When MoCpN adsorbed on Mo(111) is calculated with rev-vdW-DF2, the shortest bond from adsorbate Mo to surface Mo is 2.51 Å, the shortest bond from adsorbate N to surface Mo is 2.00 Å, the longest Mo-C bond length within the adsorbate is 2.38 Å, the longest C-C bond length within the adsorbate is 1.44 Å and the Mo-N bond length within the adsorbate is 1.94 Å.